Within r2SCAN+rVV10, orthorhombic calcium scandate (001) with a rhombohedral KPrTe2(10-14) overlayer is found to have a work of separation of 1.02 J/m², a shortest distance across of 2.36 Å and an interface dipole of 1.13 eV. monolayer SnSe on Rh(100) was studied in r2SCAN+rVV10 (remark: the sheet didn't stay whole), where its unrelaxed work of separation equals 3.193 J/m², its spacing equals 1.951 Å, its work function of the contact equals 5.201 eV and its change of vacuum level on adding the sheet equals -1.203 eV. orthorhombic BaCu4S3(010) with a hexagonal technetium(10-11) overlayer was studied in r2SCAN+rVV10, where its shortest distance across equals 2.35 Å and its interface dipole equals 2.36 eV. the ML tungsten disulfide–a-Zr0.7Al0.3O1.85 interface was studied in r2SCAN meta-GGA (remark: a learned potential made the glass; this method failed its lab check), where its insulator density equals 4.710 g/cm³ and its insulator's optical permittivity equals 4.056. Within r2SCAN+rVV10 with HSE06 band edges, a monoclinic indium tantalate (010)/cubic scandium oxide (100) stack is found to have a valence offset (film less substrate) of -0.20 eV and a conduction offset (film less substrate) of -0.52 eV. the CeO_x-layered amorphous SiO2/largely crystalline HfO2 stack at a cation areal density of 3.6×10¹⁴ cm⁻² was studied in r2SCAN meta-GGA (remark: a learned potential made the glass; this method failed its lab check), where its threshold shift equals -0.343 V, its added thickness equals 1.537 Å and its energy per cation from its crystalline oxide equals 0.558 eV. Within r2SCAN+rVV10, P63mc BeO(11-20) on Fm-3m TaC(100) (remark: an idealized interface; this method failed its lab check) is found to have an inverse interface capacitance with frozen ions of 1.7 m²/F and an added equivalent oxide thickness with frozen ions of 0.6 Å. tetragonal SrCu2O2(100) with a cubic magnesium aluminate (111) overlayer was studied in r2SCAN+rVV10, where its work of separation equals 2.80 J/m², its shortest distance across equals 1.72 Å and its interface dipole equals -1.00 eV. Within r2SCAN meta-GGA, a MoSi3 electrode on a-ZrO2 (remark: a learned potential made the glass; this method failed a lab check: effective work function on HfO₂) is found to have an effective work function of 3.992 eV. aluminum nitride (0001) with a ZrZn2 overlayer was studied in r2SCAN with HSE06 band edges (remark: this method failed its lab check), where its electron barrier equals 2.14 eV and its hole barrier equals 3.46 eV. Cu(111) on NaTaO3(001) (orthorhombic perovskite structure) was studied in r2SCAN+rVV10 with HSE06 band edges, where its electron barrier equals 0.28 eV. cubic cadmium selenide (110) with a tetragonal CdZnTe2(100) [zincblende (110)] overlayer was studied in r2SCAN+rVV10, where its work of separation equals 0.90 J/m², its shortest distance across equals 2.62 Å and its interface dipole equals -0.16 eV. Within r2SCAN+rVV10 with HSE06 band edges, a cubic strontium titanate (110)/tetragonal InGaP2(100) [zincblende (110)] stack is found to have a valence offset (film less substrate) of -3.09 eV and a conduction offset (film less substrate) of -1.53 eV. Within r2SCAN with HSE06 band edges, InGaAs2(110) with a ScGa3 overlayer (remark: this method failed its lab check) is found to have an electron barrier of -0.19 eV and a hole barrier of 0.71 eV. Within r2SCAN+rVV10 with HSE06 band edges, an orthorhombic strontium metatantalate (001)/orthorhombic antimony trisulfide (100) stack is found to have a valence offset (film less substrate) of -2.05 eV and a conduction offset (film less substrate) of 0.97 eV. 3C-SiC(110) with a Zr2Ag overlayer was studied in r2SCAN meta-GGA, where its interface energy equals 1.55 J/m².